DFT results

Task: estimate the DFT-HSE06 result for trigonal BaCa2P2 (space group P-3m1).
Answer: calculated E_gap 2.19 eV

Task: estimate the DFT-HSE06 result for cubic K2HfRuO6 (space group Fm-3m) (keeping the K2NbRuO6 lattice) (remark: doubtful: a missing or small moment may come from starting with too little spin, or none).
Answer: calculated E_gap 0.00 eV

Q: What does DFT-PBEsol give for tetragonal Hf4Cr (space group I4/m) (remark: without LO-TO splitting)?
A: The maximum zone-center phonon frequency (no LO-TO splitting) is 220 cm⁻¹.

Q: What does rVV10 give for I2Br (space group C2) (+2% uniaxial strain along [010])?
A: The lowest Γ-point phonon frequency excluding acoustic modes (imaginary reported as negative) is 26.95 cm⁻¹.